Computed values

We ran LDA on o-ZrO<sub>2</sub> (Pca2₁, polar) ((011) film at -1% biaxial strain, uniform polarization reversal with oxygen crossing the cation planes, through Pbcm) (remark: not checked against measurements) and found that its transition-state energy for polarization switching, relative to the initial polar state is 132.8 meV per formula unit and its P<sub>sp</sub> (half the switching charge along c) is 65.5 μC/cm².
We ran HSE06 on Sc on Al's site next to Ti on Al's site in wurtzite AlN (P63mc) (charge -1, spin 1, about Cs symmetry, nucleus: Ti with 4 N at 2.03 to 2.22 Å, part of the defect and with the most spin) (remark: transition-metal guests' couplings missed their lab check; the orbital term is left out, and may be large) and found that its axial component of the ⁴⁷Ti hyperfine tensor, (A∥ − a<sub>iso</sub>)/2 is -4.85 MHz.
We ran HISS on a-SnO<sub>2</sub> with interstitial H (156-atom sample no. 4, Fermi level at the conduction band minimum, against ½H2) (remark: a learned potential made the glass; not checked against measurements) and found that its ΔE<sub>f</sub> of the most stable configuration among the sites, q = +1 is -1.73 eV and its formation energy at the energetically preferred site for net charge -1, taking only the hydride form for the -1 state is -0.15 eV.
When one Sr atom on suspended single-layer 1T-PtS<sub>2</sub> with a closest-spaced pair of V_S, one per face (where it lands) is calculated with r2SCAN+rVV10 (remark: this method missed its lab check), the vertical distance from the sheet midplane is 2.26 Å.
We ran r2SCAN on dangling bond on a Ge atom bonded to three Ge, with added F, near the interface of nitrided GeO<sub>2</sub> on Ge(001) (0.9 Å into the Ge from interface 2) (remark: one site in one model; the site was built around H, so may be tight; a lower structure may be missing; the defect moves or rebonds away from this site; not checked against measurements) and found that its dissociation energy for release of a free F atom, defect charge q = -1 in both initial and final states is 2.01 eV.
When an N vacancy near the interface of SiO2 on the polar faces of Al0.25Ga0.75N (0.7 Å into the Al0.25Ga0.75N from interface 2, the N face, (000-1), of Al0.25Ga0.75N against SiO2, at a site bonded to 1 Al + 2 Ga + 1 Si) is calculated with HSE06 (remark: one site in one model; one charge is only metastable; the defect moves or rebonds away from this site; this method missed its lab check), the (0/-1) charge transition level above the VBM of Al<sub>0.25</sub>Ga<sub>0.75</sub>N is 3.86 eV, the (0/-1) charge transition level below the CBM of Al<sub>0.25</sub>Ga<sub>0.75</sub>N is -0.14 eV, the E<sub>t</sub> − E<sub>v</sub> (0/-1), a-SiO<sub>2</sub> is 4.74 eV and the CTL (0/-1) depth below the a-SiO<sub>2</sub> CBM is 2.74 eV.
We ran HSE06+D3(BJ)//r2SCAN+rVV10 on a 2-atom Bi cluster on CH<sub>3</sub>-terminated Si(111), with one CH<sub>3</sub> per top-layer Si atom (lowest form found, unreacted with the surface) (remark: the same calculation in r2SCAN+rVV10 missed its lab check) and found that its binding energy per atom relative to isolated adatoms (positive = bound) is 1.13 eV, its energy required to detach a single atom from the cluster onto the bare surface as an isolated adatom is 2.26 eV and its mean adsorption energy per atom relative to free atoms (positive = exothermic) is 1.37 eV.
When an O atom (bonded to 4 In; 2.91 Å from the defect) at interstitial H (charge -1; as H on metal; nearest metals In at 1.7 Å, In at 3.1 Å, In at 3.1 Å, In at 3.2 Å and In at 3.5 Å) in amorphous In2O3 is calculated with HSE06 on r2SCAN geometries (remark: such values missed their lab check; a learned potential made the glass; usually not the lowest form at this charge; includes a lasting rearrangement of the glass; the sign means little, as η is near 1), the oxygen-17 quadrupolar coupling C_Q is -2.14 MHz.
When Mo on Si's site in ZrSi2 (Cmcm) (the lowest of the inequivalent sites, rich limits set by the pure elements or spontaneous vacancies, ignoring other compounds) is calculated with optB86b-vdW on r2SCAN geometries (remark: not checked against measurements), the dissolution energy of Mo from bulk Mo (Zr-rich) is 0.91 eV and the dissolution energy of Mo from bulk Mo (Si-rich) is 1.91 eV.
We ran r2SCAN on Hf diffusing by the vacancy mechanism in trigonal niobium subnitride (#162) (on Nb's site, paired with a vacancy of Nb) (remark: not checked against measurements) and found that its vacancy–solute binding energy, positive for attraction is 0.01 eV.
We ran r2SCAN-D4/SMD//B3LYP-D4 on Si–H oxidation in Si(SiH<sub>3</sub>)<sub>3</sub>–H (Si cluster model) by H<sub>2</sub>O<sub>2</sub>(aq) (3 further explicit waters, etchant at 1 mol/L, one-step oxidation) (remark: this method missed its lab check) and found that its G(reactant complex) − G(separated reactants) at 25 °C is 29.4 kJ/mol, its Gibbs free energy of the transition state (Si–O and H–O formation, Si–H and O–O cleavage) relative to the separated reactants at 25 °C is 105.0 kJ/mol and its Gibbs free energy change from the separated reactants to the product complex at 25 °C is -377.7 kJ/mol.
When polar orthorhombic (Pca21) ZrO2 with Lu on 6.25% of the cation sites and compensating vacancies on 1.56% of the O sites ((001) film at -2% biaxial strain, one quasi-random Zr30Lu2O63 cell, uniform polarization reversal with the polar and spacer layers swapping roles) is calculated with r2SCAN+rVV10 (remark: this method missed its lab check; real films switch at far lower fields), the forward intrinsic coercive field (maximum-slope estimate from the switching path) is 8.5 MV/cm and the intrinsic E<sub>c</sub> from the steepest slope of the path (backward) is 6.6 MV/cm.
When Ca diffusion along the Σ11 symmetric tilt grain boundary of fcc Rh with boundary plane (113) and tilt axis [1-10] is calculated with r2SCAN (remark: this method missed its lab check), the migration energy of the substitutional calcium–rhodium vacancy complex along [1-10] is 2.59 eV and the migration energy of the substitutional calcium–rhodium vacancy complex along [33-2] is 3.10 eV.
We ran r2SCAN on HSE06 geometries on Mn on the B site (Mn<sub>B</sub>) in cubic boron nitride (charge +2, spin 1, about Td symmetry, nucleus: B with 4 N at 1.55 to 1.56 Å, 5.13 Å from the atom with the most spin, mean of 12 alike) and found that its ¹¹B nuclear quadrupole coupling eQV_zz/h is 0.18 MHz and its atomic spin population (Voronoi partitioning) is 0.000 electrons.
We ran HSE06 on r2SCAN+rVV10 geometries on wurtzite AlN with Mg on 16.7% of the cation sites and Ti on 16.7% of the cation sites ((0001) film at +1% biaxial strain, one quasi-random Al32Mg8Ti8N48 cell, lowest unconstrained path found for polarization reversal in 48 formula units) and found that its calculated band-gap energy (at the transition state) is 2.86 eV.
We ran optB86b-vdW on r2SCAN geometries on Na on Al's site in ScAl (Pm-3m) (remark: not checked against measurements) and found that its Na impurity formation energy, referenced to bulk Na and bulk Al is 1.81 eV.
When the ligand transfer F* + Ga(NMe2)3 → NMe2* + GaF(NMe2)2, which hands NMe2 to a top Ga atom (originally bonded to 5 F) on GaF<sub>3</sub>(01-12), fivefold site (2.01 nm² cell) is calculated with r2SCAN+rVV10, the ΔZPE of adsorption before reaction is 0.11 eV.
We ran r2SCAN on a Ga atom (bonded to 4 O; 2.59 Å from the defect) at interstitial H (charge -1; as a hydroxyl; nearest metals Zn at 2.3 Å, Zn at 2.5 Å, Ga at 2.6 Å, Ga at 2.6 Å and Zn at 2.7 Å) in amorphous In-Ga-Zn-O (In:Ga:Zn = 1:3:6) (remark: not checked against measurements; a learned potential made the glass; it may ionize in a larger cell; metals trap two of the electrons, and in HSE06 such forms are almost never as stable as charge +1; without the cell's charged background, about 0.2 eV higher per unit of positive charge; with the core hole its sign may differ) and found that its initial-state Ga 1s core-level shift (CLS) from the mean Ga binding energy in the defect-free film is 0.20 eV and its initial-state Ga 1s core-level binding energy shift relative to the same atom in the defect-free structure is 0.01 eV.
When Si on C's site next to interstitial O in 4H-SiC (P63mc) (on the quasi-cubic site of C, net spin 1 μB at charge +1 and 0 μB at charge 0) is calculated with HSE06 (remark: one charge is never the lowest (negative U); such barriers missed their lab check, and real ones can be far lower), the ΔE<sub>b</sub> for electron capture, q = +1 (classical, from potential energy curves along the configuration coordinate) is 0.58 eV, the ΔE<sub>b</sub> for e⁻ capture (Marcus), initial charge state +1 is 0.53 eV and the hole capture barrier from Marcus theory (initial charge state 0) is 0.03 eV.
When Ge on the La site (Ge<sub>La</sub>) in hexagonal lanthanum(III) oxide (#164) (net spin 0 μB at charge -1 and 1 μB at charge -2) is calculated with DD-r2SCAN (remark: one charge is never the lowest (negative U); one vibration describes it poorly; such values missed their lab check), the HR factor, q = -1, starting at the q = -2 geometry is 74, the effective harmonic phonon energy of the q = -1 potential energy curve in the -1/-2 configuration coordinate diagram is 26 meV and the effective harmonic phonon energy of the q = -2 potential energy curve in the -1/-2 configuration coordinate diagram is 19 meV.
When the band of the Hf-O stretch of OH bonded to Hf (one mode per cell) at the reacting site before the step O-H* + Si(nPr)Cl3 → O-Si(nPr)Cl2* + HCl on hydroxylated (-111) surface of monoclinic HfO<sub>2</sub> with 2.3 terminal OH/nm² and 2.3 bridging OH/nm² (1.3 nm² cell) is calculated with r2SCAN+rVV10, the mean length of the bonds involved in the stretch is 2.037 Å and the Cartesian IFC between the bonded atoms in the bond direction is 12.6 eV/Å².
We ran transition-state theory on HSE06//r2SCAN+rVV10 with r2SCAN+rVV10's prefactor on a single aluminum adatom supported on monolayer SnS<sub>2</sub> in the 1T phase (remark: the same calculation in r2SCAN+rVV10 missed its lab check on barriers; the program warned about an electronic state; may depend on the cell and k-mesh) and found that its rate constant k<sub>hop</sub>(25 °C) per path, easiest direction is 2.6e-13 s⁻¹, its rate constant k<sub>hop</sub>(100 °C) per path, easiest direction is 4.4e-08 s⁻¹, its rate constant k<sub>hop</sub>(250 °C) per path, easiest direction is 0.041 s⁻¹ and its rate constant k<sub>hop</sub>(400 °C) per path, easiest direction is 83 s⁻¹.
When the reaction O-H* + Ge2H6 → O-GeH3* + GeH4 (first ligand exchange; GeH3 = germyl) on hydroxylated α-Al2O3(0001), with 15.3 bridging OH per nm² (1.37 nm² cell) is calculated with RPBE//r2SCAN+rVV10 (remark: r2SCAN+rVV10 missed its lab check on barriers), the E<sub>act</sub> (adsorbed reactants → TS) is 2.30 eV, the barrier height measured from the separated reactants is 2.52 eV, the backward activation energy from the adsorbed product complex is 1.63 eV and the overall barrier height including desorption, max(E<sub>j</sub> − E<sub>i</sub>) over all states i and later states j is 2.52 eV.
When a B atom (bonded to 3 Cl, and to N of the surface) of intact adsorbed BCl3 on clean β-Si<sub>3</sub>N<sub>4</sub>(10-10) slab (coverage 0.76 per nm²) is calculated with HSE06 ΔSCF on r2SCAN+rVV10 geometries (remark: not checked against measurements; at best metastable, as a reacted form is lower; a bond of the surface opens; less sure, as electrons probably drifted into a level that the hole pulls down), the ΔBE(B 1s) vs. gas-phase BCl<sub>3</sub> (reference B bonded to 3 Cl) is 0.26 eV.
We ran RPBE on a near-interface O vacancy at SiO<sub>2</sub> on fully relaxed Si<sub>0.5</sub>Ge<sub>0.5</sub>(001) (0.1 Å into the Si0.5Ge0.5 from interface 1, total charge 0, reaction: Si-Si + H2 → Si-H + H-Si) (remark: one path at one site in one model; not checked against measurements) and found that its barrier height for the reverse reaction is 1.61 eV.
We ran r2SCAN on extra H atom at an interstitial site near the amorphous Y<sub>2</sub>O<sub>3</sub>/amorphous SiO<sub>2</sub> interface (2.0 Å into the amorphous SiO2 from interface 1, bonded to 1 O at charge +1, bonded to 1 Si at charge -1) (remark: one site in one model; shallow levels aren't counted; includes a wider rearrangement of the stack) and found that its equilibrium charge state for E<sub>F</sub> = E<sub>VBM</sub> of a-Y<sub>2</sub>O<sub>3</sub> is 1 e and its charge state of lowest formation energy at the conduction band minimum of amorphous Y<sub>2</sub>O<sub>3</sub> is -1 e.
We ran HISS on extra N atom at an interstitial site near the amorphous HfO<sub>2</sub>/amorphous InGaZn<sub>4</sub>O<sub>7</sub> interface (0.6 Å into the amorphous HfO2 from interface 2, bonded to 3 O at charge +5, bonded to 1 Hf + 1 In + 1 O + 1 Zn at charge -1) (remark: one site in one model; a metastable level in HSE06; includes a wider rearrangement of the stack; the same calculation in HSE06 missed its lab check) and found that its E<sub>t</sub> − E<sub>v</sub> (+1/0), a-InGaZn<sub>4</sub>O<sub>7</sub> is 2.87 eV.
We ran r2SCAN on HSE06 geometries on a pair made of Li on the Ga site and an O vacancy (Li<sub>Ga</sub>–V<sub>O</sub>) in monoclinic gallia (charge +2, spin 1, on the Ga site with 4 O at a mean 1.84 Å and the O site with 3 Ga at a mean 1.91 Å, about Cs symmetry, nucleus: O with 3 Ga at 1.86 to 2.02 Å, 2.5 Å from the atom with the most spin, mean of 2 alike) (remark: in a test radical the isotropic part was over 25% off the all-electron value) and found that its ¹⁷O Fermi contact term is -21.9 MHz and its anisotropic ¹⁷O hyperfine coupling constant b (A∥ = a + 2b) is -15.9 MHz.
We ran DD-r2SCAN on As on Se's site in zinc-blende ZnSe (F-43m) (net spin 1 μB at charge 0 and 0 μB at charge -1) (remark: such values missed their lab check) and found that its relaxation energy in charge state 0, from the equilibrium geometry of charge state -1 is 0.31 eV, its HR factor, q = 0, starting at the q = -1 geometry is 18, its effective harmonic phonon energy of the q = 0 potential energy curve in the 0/-1 configuration coordinate diagram is 16 meV, its relaxation energy in charge state -1, from the equilibrium geometry of charge state 0 is 0.49 eV, its HR factor, q = -1, starting at the q = 0 geometry is 21 and its effective harmonic phonon energy of the q = -1 potential energy curve in the 0/-1 configuration coordinate diagram is 23 meV.
When a C atom (in CH2; bonded to 2 H, and to C and Si of the surface) of reacted CH2 (turned into C2H5 (with CH3 from the slab, on Si)) on trimethylsilylated α-cristobalite SiO<sub>2</sub>(101) (2.4 OSiMe3/nm², 2.4 OH/nm²) (coverage 0.61 per nm²) is calculated with r2SCAN+rVV10 (remark: one of several forms of this termination; other products may be lower), the r(C-H) is 1.10 Å, the bond length from adsorbate C to surface C is 1.53 Å, the interatomic distance of the C-Si bond (adsorbate to substrate) is 1.89 Å and the z coordinate relative to the highest non-hydrogen atom of the slab without adsorbate is -1.2 Å.
When the reaction Co(CH3C(O)CC(CH3)O)(acac)* → Co(acac)* + CH3C(O)CC(CH3)O* on Co/Si-terminated CoSi2(110) (acac: acetylacetonate) is calculated with harmonic transition-state theory on rev-vdW-DF2 (remark: this method missed its lab check on barriers; the surface itself rearranges; the barrier may be too low, as DFT didn't follow the whole path; the barrier may be far too high, as the path may not begin at the reactant's lowest pose), the log10(k<sub>rev</sub>/s⁻¹) at 300 °C, per site at unit coverages is -8.7.
When the reaction NH3(g) + CH3* → NH2* + CH4(g) (exchange with a surface group; the molecule's H atom bonds to the surface group's C atom, and the rest of the molecule stays on the surface) at a surface Ga atom on otherwise unpassivated In<sub>0.25</sub>Ga<sub>0.75</sub>N(10-10) surface (a neighbouring N bears H, 1.39 nm² cell) is calculated with HSE06-D3(BJ)//r2SCAN+rVV10 (remark: not checked against measurements; one random arrangement of the alloy), the adsorption energy before reaction (negative if bound) is -1.57 eV, the E<sub>rxn</sub> (separated products vs. separated reactants) is -0.34 eV, the energy change from separated reactants to products still adsorbed on the surface is -0.63 eV and the desorption energy of the gaseous product is 0.29 eV.